DFT results

At the r²SCAN level, Mn2O2Se (I4/mmm) shows a mean Bader charge (Mn) of 1.53 e, a mean Bader charge (O) of -1.35 e and a mean Bader charge (Se) of -0.38 e. According to r²SCAN, Ba1 Mg9 Zn2 (No. 141) has a mean Bader charge (Ba) of 1.08 e, a mean Bader charge (Mg) of 0.75 e and a mean Bader charge (Zn) of -3.90 e. According to r²SCAN, Co2 Cu1 Zr1 (No. 123) has a mean Bader charge (Zr) of 1.49 e, a mean Bader charge (Co) of -0.51 e and a mean Bader charge (Cu) of -0.47 e. According to r²SCAN+rVV10, C3H5N2NaO4S (No. 14) has a mean Bader charge (Na) of 0.90 e, a mean Bader charge (C) of 0.26 e, a mean Bader charge (O) of -1.39 e, a mean Bader charge (N) of -0.82 e, a mean Bader charge (H) of 0.40 e and a mean Bader charge (S) of 3.46 e. At the r²SCAN+U level, NaVCl3 (C2/c) shows a mean Bader charge (Na) of 0.89 e, a mean Bader charge (V) of 1.45 e and a mean Bader charge (Cl) of -0.78 e. According to r²SCAN, Ac1 H1 Ni1 Sb1 (No. 156) has a mean Bader charge (Ac) of 1.79 e, a mean Bader charge (Ni) of -0.31 e, a mean Bader charge (Sb) of -0.98 e and a mean Bader charge (H) of -0.50 e. According to r²SCAN, Al1 Cu2 Ni4 (No. 11) has a mean Bader charge (Ni) of -0.36 e, a mean Bader charge (Cu) of -0.26 e and a mean Bader charge (Al) of 1.96 e. At the r²SCAN level, Ba5Ag2AuO (Cmc21) shows a mean Bader charge (Ba) of 1.16 e, a mean Bader charge (Ag) of -1.41 e, a mean Bader charge (Au) of -1.52 e and a mean Bader charge (O) of -1.47 e. According to r²SCAN, Al1 Ge2 Na1 O6 (No. 15) has a mean Bader charge (Na) of 0.89 e, a mean Bader charge (Al) of 2.57 e, a mean Bader charge (Ge) of 2.54 e and a mean Bader charge (O) of -1.42 e. At the r²SCAN level, Cu3 In3 O8 (No. 14) shows a mean Bader charge (Cu) of 1.18 e, a mean Bader charge (In) of 1.97 e and a mean Bader charge (O) of -1.18 e. According to r²SCAN+rVV10, C20H36I2N4NiO2 (No. 2) has a mean Bader charge (N) of -1.33 e, a mean Bader charge (H) of 0.03 e, a mean Bader charge (Ni) of 0.54 e, a mean Bader charge (C) of 0.34 e, a mean Bader charge (O) of -1.14 e and a mean Bader charge (I) of -0.43 e. At the r²SCAN level, Ge2 Nd1 Ni1 (No. 63) shows a mean Bader charge (Nd) of 1.54 e, a mean Bader charge (Ni) of -0.50 e and a mean Bader charge (Ge) of -0.52 e. At the r²SCAN level, Ba1 Cu3 (No. 59) shows a mean Bader charge (Ba) of 1.14 e and a mean Bader charge (Cu) of -0.38 e. At the r²SCAN level, B4 Fe4 Sc1 (No. 86) shows a mean Bader charge (Sc) of 1.69 e, a mean Bader charge (Fe) of 0.23 e and a mean Bader charge (B) of -0.65 e. According to r²SCAN, ScCrRh4In2 (P4/mmm) has a mean Bader charge (Sc) of 1.60 e, a mean Bader charge (Cr) of 0.92 e, a mean Bader charge (Rh) of -0.89 e and a mean Bader charge (In) of 0.52 e. At the r²SCAN level, Ba2 Ca1 Cu4 O8 (No. 65) shows a mean Bader charge (Ba) of 1.56 e, a mean Bader charge (Ca) of 1.59 e, a mean Bader charge (Cu) of 1.15 e and a mean Bader charge (O) of -1.16 e.